DFT results

Calculations on RuO4 adsorbed on fluorinated bixbyite In2O3(111), with 3.4 bridging F per nm² (coverage 0.56 per nm², intact) with RPBE-D3//r2SCAN+rVV10 (remark: not checked against measurements) yield an adsorbate binding energy E$_{b}$ (more negative = stronger binding) of -0.51 eV.

With RPBE//rev-vdW-DF2, we obtain for NO on acac-precovered Mo(110) (2.3 acac/nm²) (1.75 nm² cell, acac: acetylacetonate) (remark: the same calculation in rev-vdW-DF2 missed its lab check on clean surfaces; the layer has a lower arrangement that the search missed) an adsorption energy ΔE$_{ads}$ (exothermic negative) of -2.57 eV.

Calculations on WO$_{2}$Cl$_{2}$ on tetragonal WSi$_{2}$(112), Si-terminated, precovered with CH$_{3}$ (4.8 nm⁻²) (slab area 1.24 × 10⁻¹⁴ cm² per cell) with rev-vdW-DF2 (remark: this method missed its lab check on clean surfaces; the surface itself rearranges; the layer rearranges into a higher form than its reference, and a lower one may exist) yield an adsorption energy ΔE$_{ads}$ (exothermic negative) of -1.14 eV.

With optB88-vdW//rev-vdW-DF2, we obtain for RuCl2(CO)3 adsorbed on Al-terminated RuAl(100) precovered with 13.0 H per nm² (1.07 nm² cell) (remark: the same calculation in rev-vdW-DF2 missed its lab check on clean surfaces; the layer rearranges into a higher form than its reference, and a lower one may exist; it may split as it lands) an adsorption energy ΔE$_{ads}$ (exothermic negative) of -4.85 eV.

Calculations on AlCl adsorbed on Rh(111) precovered with 9.9 AlCl per nm² (1.01 nm² cell) with rev-vdW-DF2 (remark: this method missed its lab check on clean surfaces; the layer rearranges into a higher form than its reference, and a lower one may exist) yield an adsorption energy ΔE$_{ads}$ (exothermic negative) of -1.19 eV and a ΔΔE_ads vs. clean surface (positive = weaker binding) of 2.14 eV.

Calculations on (CH3)2NNH2 adsorbed on Ru(0001) precovered with 9.8 CO per nm² (1.02 nm² cell) with r2SCAN+rVV10//rev-vdW-DF2 (remark: the same calculation in rev-vdW-DF2 missed its lab check on clean surfaces; the layer rearranges into a higher form than its reference, and a lower one may exist) yield an adsorption energy ΔE$_{ads}$ (exothermic negative) of -1.77 eV and a ΔΔE_ads vs. clean surface (positive = weaker binding) of 0.30 eV.

With r2SCAN+rVV10//rev-vdW-DF2, we obtain for Ni(EtCp)2 adsorbed on Al/Ni-terminated NiAl(110) precovered with 4.9 C2H5 per nm² (slab area 1.64 × 10⁻¹⁴ cm² per cell) (remark: the same calculation in rev-vdW-DF2 missed its lab check on clean surfaces) an adsorption energy ΔE$_{ads}$ (exothermic negative) of -0.79 eV and a ΔΔE_ads vs. clean surface (positive = weaker binding) of 0.23 eV.

Calculations on EtNH2 adsorbed on bare monoclinic ZrO2(-111) (coverage 0.75 per nm², intact) with HSE06-D3//r2SCAN+rVV10 yield an adsorbate binding energy E$_{b}$ (more negative = stronger binding) of -1.62 eV.

Calculations on atomic I adsorbed on Si-terminated CoSi2(111) precovered with 9.0 Cl per nm² (1.12 nm² cell) with r2SCAN+rVV10//rev-vdW-DF2 (remark: the same calculation in rev-vdW-DF2 missed its lab check on clean surfaces; the surface itself rearranges; the layer rearranges into a higher form than its reference, and a lower one may exist; may include a further rebuilding of the surface) yield an adsorption energy ΔE$_{ads}$ (exothermic negative) of -0.81 eV and a ΔΔE_ads vs. clean surface (positive = weaker binding) of 1.83 eV.

Calculations on Ti(OiPr)4 adsorbed on amorphous Al2O3 with 7.2 F per nm² (adsorbed without dissociation, 0.45/nm²) with rev-vdW-DF2//r2SCAN+rVV10 (remark: not checked against measurements; one small patch, and a learned potential made the glass; the surface is metastable, as it has a lower form; a bond of the surface opens) yield an adsorbate binding energy E$_{b}$ (more negative = stronger binding) of -2.49 eV.

Calculations on I adatom on Ir(111) precovered with 2.9 PF$_{3}$ per nm² (slab area 1.03 × 10⁻¹⁴ cm² per cell) with optB88-vdW//rev-vdW-DF2 (remark: the same calculation in rev-vdW-DF2 missed its lab check on clean surfaces) yield an adsorption energy ΔE$_{ads}$ (exothermic negative) of -3.01 eV and a ΔΔE_ads vs. clean surface (positive = weaker binding) of 0.01 eV.

Calculations on Ni(CH$_{2}$CHCH$_{2}$)$_{2}$ adsorbed on the (10$\bar{1}$1) facet of Ni$_{2}$Al$_{3}$ with Al as the terminating layer with r2SCAN+rVV10//rev-vdW-DF2 (remark: the same calculation in rev-vdW-DF2 missed its lab check; some starts fell apart, so it may be short-lived) yield an adsorption energy ΔE$_{ads}$ (exothermic negative) of -3.45 eV and an energy of formation from Ni(s), CH$_{4}$(g) and H$_{2}$(g) of 4.62 eV.

With rev-vdW-DF2, we obtain for atomic Cl adsorbed on Si-terminated Mo3Si(110) precovered with 8.9 Si per nm² (1.35 nm² cell) (remark: this method missed its lab check on clean surfaces) an adsorption energy ΔE$_{ads}$ (exothermic negative) of -3.52 eV and a ΔΔE_ads vs. clean surface (positive = weaker binding) of -0.18 eV.

With r2SCAN+rVV10//rev-vdW-DF2, we obtain for RhCl(CO)$_{2}$/RhSi(011) (MnP-type, b < a < c setting, Si-terminated) with 20.2 Rh/nm² preadsorbed (slab area 1.58 × 10⁻¹⁴ cm² per cell) (remark: the same calculation in rev-vdW-DF2 missed its lab check on clean surfaces; the surface itself rearranges; an adsorbed state may be short-lived; it may split as it lands) an adsorption energy ΔE$_{ads}$ (exothermic negative) of -5.37 eV.

Calculations on CH$_{3}$ on tetragonal MoSi$_{2}$(112), Si-terminated, precovered with N(CH$_{3}$)$_{2}$ (4.0 nm⁻²) (slab area 1.24 × 10⁻¹⁴ cm² per cell) with rev-vdW-DF2 (remark: this method missed its lab check on clean surfaces) yield an adsorption energy ΔE$_{ads}$ (exothermic negative) of -2.40 eV and a ΔΔE_ads vs. clean surface (positive = weaker binding) of 0.44 eV.

With HSE06-D3//r2SCAN+rVV10, we obtain for Ru(acac)3 adsorbed on amorphous HfO2 with 6.7 OH per nm² (adsorbed without dissociation, 0.42/nm²) (remark: not checked against measurements; partly dissociated, with a bond stretched by over 18%; one small patch, and a learned potential made the glass) an adsorbate binding energy E$_{b}$ (more negative = stronger binding) of -1.97 eV.